| formula | symmetry | case | functional | result |
|---|---|---|---|---|
| orthorhombic Co3Al2Ge | No. 65 | - | PET-OMat-S (machine-learned potential) | heat of formation -0.43 eV atom⁻¹ |
| tetragonal NbSiAs | No. 129 | same cell size and shape as NbSiSb | GGA-PBEsol | softest optical mode frequency at q = 0 (negative if unstable) 88.90 cm-1 |